* borazine (BNH2), at 1 GPa: non-SCC DFTB+LJ (tight binding) (remark: doubtful) hole effective mass mh* harmonically averaged over directions 8.432 m_e
* Zn3Hg2S5 [No. 160], uniaxial strain ∥ [1-100]: -1%: HSE06 hybrid DFT atomic volume 22 Å³ per atom
* H4CdO2F2 [C2/m]: rev-vdW-DF2 atomic volume 10 Å³ per atom
* CsNaTeSe [P3m1]: MS1 hole effective mass mh* harmonically averaged over directions 1.733 m_e
* ZnN3 [P21/c], on the lattice of HgN3: r2SCAN+D3(BJ) average nearest-neighbor distance 1.406 Å, first-shell ⟨d⟩ at the Zn site 2.094 Å
* Os2Sc [No. 227]: HSE06 hybrid DFT Voigt-Reuss-Hill Poisson ratio ν_VRH 0.453
* Co2SiGe [No. 8], uniaxial strain ∥ [001]: +0.8%: GGA-PBEsol atomic volume 12 Å³ per atom
* Al6Mn5 [No. 71]: r2SCAN+rVV10 mean density of states in a window of roughly ±0.4 eV centred on EF 0.461 states/eV per atom, degree of spin polarisation around EF -33.60 %, maximum local spin moment 3.138 Bohr magnetons
* YNaPb2S4 [P2/m]: GGA-PBEsol atomic volume 24 Å³ per atom
* Al2Cu2AgIr3 [No. 47]: r2SCAN meta-GGA mean density of states in a window of roughly ±0.2 eV centred on EF 0.417 states/eV per atom, polycrystalline shear modulus in the Voigt-Reuss-Hill approximation 87.14 GPa, E_VRH 230.4 GPa, Voigt-Reuss-Hill Poisson ratio ν_VRH 0.322, polycrystalline P-wave velocity 4.995 km s⁻¹, vt (polycrystal) 2.559 km s⁻¹
* Cu3Ca3As2Sb [No. 189]: r2SCAN meta-GGA formation energy from the elements -0.8 eV per atom
* SiH3F2NOS [P-1], at 0.5 GPa: r2SCAN+D3(BJ) (remark: doubtful) hole effective mass mh* harmonically averaged over directions 3.383 m_e
* SnBa [No. 194]: HSE12s (remark: doubtful) mean density of states in a window of roughly ±0.2 eV centred on EF 0.793 states/eV per atom, average Fermi velocity 6.000 10⁵ m/s
* Hg3CdTe4 [No. 121], (100) biaxial strain, ε = +1%: GGA-PBEsol E(ε) − E(0) 0.739 meV atom⁻¹, average in-plane normal stress (+ tensile, − compressive) 0.358 GPa
* Ga3AlCu4O8 [No. 1]: r2SCAN meta-GGA formation energy from the elements -1.6 eV per atom
* TaYMgBaO6 [No. 216]: GGA-PBEsol electron effective mass m* 0.67 m_e